Computed values

Within SevenNet-0 (machine-learned potential), BiAl3O6 in R3 is found to have an average volume per atom of 10.2 Å³/atom.
Within PBE+D3(BJ), TaMoS4 in P-6m2 ((0001) in-plane biaxial strain of +0.5%) is found to have an average volume per atom of 18.2 Å³/atom.